Simulation summary

When Sb_Ge (site 1 of 2) in CuGaGe₂O₆ (R3) (on 1 of 8 sublattice sites) is calculated with DFT (LDA), the unit-cell parameter a is 5.022 Å, the lattice parameter c is 13.32 Å, the ⟨d⟩ from the doped site to its 6 NNs is 2.104 Å and the relative variation of the volume per atom is 3.595 %.